amorphous SiO2 with 4.1 OH per nm², reaction O-SiMe(OMe)2* + H2O → O-SiMe(OH)(OMe)* + MeOH (co-reactant's ligand exchange; following O-H* + SiMe(OMe)3 → O-SiMe(OMe)2* + MeOH; the grafted Si is bonded to one O of the surface), 1.45 nm² cell by HSE06-D3(BJ)//r2SCAN+rVV10 (remark: not checked against measurements; one patch of a glass that a learned potential made) => precursor-state adsorption energy before reaction (negative = bound) -0.50 eV, net reaction energy including product desorption, from separated reactants to separated products 0.20 eV, reaction energy from separated reactants to separated products, best site found -0.02 eV, reaction energy from separated reactants to adsorbed products, before desorption -0.23 eV, desorption energy E_des (gaseous product) 0.44 eV
H-terminated Si(111) with one H per top-layer Si atom, etch step (*Si)SiH2F + HCl(g) → *SiH + SiH2ClF(g) (HCl breaking the last Si-Si back bond), 1.15 nm² supercell by RPBE//r2SCAN+rVV10 (remark: not checked against measurements) => adsorption energy of the unreacted molecule (negative = exothermic) 0.01 eV, reaction energy ΔE = E(separated products) − E(separated reactants) -0.93 eV, reaction energy from the separated reactants to the adsorbed products, before desorption -0.82 eV, desorption energy of the product molecule -0.12 eV
hydrogen-covered Si(001) with a (2×1) reconstruction, reaction SnCl2(g) + H* → SnHCl2* (insertion in a surface bond) at a surface Ge atom next to Ge, cell area 2.36 nm² by HSE06-D3(BJ)//r2SCAN+rVV10 with a CCSD(T) cluster correction (remark: not checked against measurements) => energy of adsorption of the unreacted species (exothermic taken as negative) -0.69 eV, E_rxn of the product vs. separated reactants -0.70 eV
bare α-Al2O3(0001), ligand transfer O* + CF4 → O-CF3* + F*, which hands F to a top Al atom (originally bonded to 3 O), 1.37 nm² cell by RPBE//r2SCAN+rVV10 (remark: not checked against measurements) => adsorption energy of the unreacted molecule (negative = exothermic) 0.12 eV, lowest reaction energy found among the sites, separated reactants to product -0.66 eV
mixed OH- and H-terminated Ge(100)-(2×1), one of each on every dimer, OH all on one side of the dimer row, reaction O-H* + BCl3 → O-BCl2* + HCl (first ligand exchange), 1.28 nm² supercell by ωB97M-V//r2SCAN+rVV10 (remark: not checked against measurements) => precursor-state adsorption energy before reaction (negative = bound) -1.57 eV, net reaction energy including product desorption, from separated reactants to separated products -0.89 eV, reaction energy from separated reactants to adsorbed products, before desorption -1.16 eV, desorption energy E_des (gaseous product) 0.27 eV
stepped (0001) surface of 4H-SiC (bilayer step height), all other surface sites capped by H, reaction SiH2Cl2(g) → SiHCl2* + H* (dissociative adsorption) at two neighbouring atoms of a step's edge (bare C and bare C), 2.62 nm² supercell by RPBE//r2SCAN+rVV10 (remark: not checked against measurements) => precursor-state adsorption energy before reaction (negative = bound) 0.18 eV, reaction energy with the separated reactants as the zero of energy, to the product -2.66 eV
(0001) facet of LaF3, ligand transfer F* + Si(CH3)4 → CH3* + SiF(CH3)3, which hands CH3 to a top La atom (originally bonded to 9 F), 1.33 nm² supercell by ωB97M-V//r2SCAN+rVV10 (remark: not checked against measurements) => adsorption energy of the unreacted molecule (negative = exothermic) -0.55 eV
amorphous Si3N4 with 4.3 F and 4.3 NH per nm², etch step F2(g) → F (on a further H) + F (on a further N), with the surface's N-H parted, which frees HF (the first reaction of F2 near the Si-N back bond of (*N)3SiF), at a site with one N that starts bonded to Si at 1.74, Si at 1.77 and Si at 1.79 Å, 1.16 nm² cell by r2SCAN+rVV10 (remark: not checked against measurements; one patch of a glass that a learned potential made; one site of one small amorphous model; the surface is metastable, as it has a lower form) => adsorption energy of the pre-reaction complex (negative if exothermic) -0.31 eV
m-ZrO2(-111), clean surface, etch step CCl4(g) → CCl3 (near the surface, with no covalent bond to it) + Cl (on 1 Zr), where the CCl3 is held as a cation (CCl4 breaking its C-Cl bond), 1.33 nm² supercell by r2SCAN+rVV10 (remark: not checked against measurements) => adsorption energy of the unreacted molecule (negative = exothermic) -0.81 eV, reaction energy with the separated reactants as the zero of energy 0.13 eV
amorphous InGaZnO4 with 6.9 OH/nm², reaction O-H* + In(acac)3 → O-In(acac)2* + Hacac (first ligand exchange), 1.16 nm² supercell by HSE06-D3(BJ)//r2SCAN+rVV10 (remark: not checked against measurements; one patch of a glass that a learned potential made) => precursor-state adsorption energy before reaction (negative = bound) -1.94 eV, net reaction energy including product desorption, from separated reactants to separated products -1.20 eV, reaction energy from separated reactants to adsorbed products, before desorption -1.25 eV, desorption energy E_des (gaseous product) 0.04 eV